Relaxed structures from a DFT study of H2O2 adsorbed on bare bixbyite Y2O3(111)

They can include metastable forms and reference structures, such as a clean host or a free molecule. Learned potentials proposed many of the starting structures, and made any amorphous part.

A slab (H2O74Y48), relaxed in r2SCAN+rVV10 with the first 40 atoms held:
124
Lattice="14.9658 0 0 -7.4829 12.9608 0 0 0 25" pbc="T T F"
O -0.028 6.558 5
O -1.793 9.699 5
O 1.81 9.658 5.001
O 3.585 6.307 5.317
O -3.818 6.697 5.316
O 0.222 12.912 5.317
O 9.199 3.11 5.449
O 7.665 6.412 5.45
O 10.955 0.029 5.457
O 5.573 3.434 5.451
O 2.027 3.454 5.459
O 9.457 9.473 5.458
Y 7.277 2.026 5.811
Y 9.565 5.29 5.811
Y 5.596 5.64 5.811
Y -0.003 8.639 5.75
Y -1.866 5.791 5.893
Y 3.393 8.45 5.894
Y -1.538 11.675 5.894
Y 11.103 2.109 6.04
Y 3.754 2.286 6.041
Y 1.62 5.535 6.039
Y 7.582 8.562 6.041
Y -3.504 8.785 6.039
Y 1.873 11.597 6.039
Y 0.318 2.337 6.259
Y -5.621 11.512 6.259
Y 5.294 12.068 6.259
O 1.976 0.774 6.368
O 13.301 1.325 6.368
O 7.161 10.857 6.368
O 5.379 0.816 6.641
O 11.563 4.25 6.64
O 5.496 7.889 6.642
O -0.355 4.382 6.806
O 3.86 10.463 6.805
O -3.515 11.072 6.805
O -1.696 7.598 7.076
O 1.743 7.694 7.076
O -0.058 10.624 7.076
O 7.556 2.28 7.981
O 5.682 5.273 7.978
O 9.206 5.4 7.978
O 10.993 1.897 8.215
O 3.626 2.482 8.212
O 7.819 8.574 8.213
O 0.288 2.11 8.439
O 2.006 5.126 8.354
O -4.05 8.655 8.357
O -5.802 11.65 8.438
O 2.03 12.136 8.364
O 5.506 12.157 8.438
Y 2.134 0.877 8.829
Y 5.581 1.335 8.811
Y 13.13 1.41 8.839
Y 11.012 4.161 8.808
Y 5.851 7.458 8.809
Y 7.171 10.669 8.832
Y -0.004 4.32 9.018
Y 7.481 4.319 9.02
Y -3.744 10.798 9.016
Y 3.739 10.803 9.019
Y 9.107 1.181 9.233
Y 3.948 4.475 9.216
Y 1.827 7.224 9.198
Y 9.382 7.299 9.225
Y -2.142 7.759 9.198
Y 0.304 10.931 9.209
O -0.294 6.528 9.599
O 1.988 9.437 9.595
O -1.695 9.946 9.602
O -2.012 3.51 9.676
O 5.446 9.467 9.676
O -3.443 12.944 9.679
O 7.142 0.07 9.84
O 11.331 6.153 9.819
O 3.966 6.735 9.815
O 5.75 3.236 10.054
O 9.284 3.368 10.06
O 7.407 6.357 10.058
O 13.199 0.942 10.966
O 1.686 1.044 10.956
O 7.539 10.976 10.957
O 0.35 4.26 11.23
O -3.971 10.534 11.238
O 3.615 11.137 11.237
O 9.452 0.761 11.412
O 3.396 4.384 11.387
O 9.583 7.832 11.39
O 0.3 10.673 11.599
O 1.671 7.302 11.663
O -1.989 7.86 11.653
Y -0.321 6.303 11.78
Y 2.222 9.497 11.777
Y -1.89 10.059 11.786
Y 7.381 0.179 12.039
Y -1.63 3.105 11.992
Y 11.208 6.36 11.993
Y 3.861 6.518 11.988
Y 5.615 10.008 11.993
Y -4.005 12.826 11.983
Y 1.854 2.85 12.141
Y 9.015 9.928 12.147
Y 11.554 0.186 12.171
Y 9.379 3.026 12.231
Y 5.38 3.368 12.219
Y 7.683 6.62 12.226
Y 14.955 0.004 12.283
O 7.293 2.284 12.58
O -2.034 5.187 12.566
O 9.39 5.221 12.589
O 5.762 5.534 12.582
O 4.034 8.594 12.552
O -1.991 12.151 12.611
O 3.81 1.942 12.71
O 11.377 2.34 12.717
O 7.261 8.693 12.721
O 0.018 2.082 13.029
H 0.508 11.033 12.953
O -5.699 11.909 13.028
O 5.671 11.942 13.035
H -1.373 11.521 13.945
O 0.527 11.496 13.9
O -0.711 10.91 14.421
